First-principles data

| crystal | symmetry | theory | temperature coefficient of resistivity at 300 K [% per K] | ρ(77 K) [micro-ohm cm] | ρ_wire (8 nm, 300 K, best of three axes) [micro-ohm cm] | 300 K current-weighted mean free path of conduction electrons [nm] | transport relaxation time τ_tr (Drude model, 300 K) [fs] | κ_e (Wiedemann–Franz, 300 K) [W/mK] |
|---|---|---|---|---|---|---|---|---|
| Y3ZrN4 | Cmmm | r2SCAN | 0.47 | 0.97 | 34 | 12 | 13 | 44 |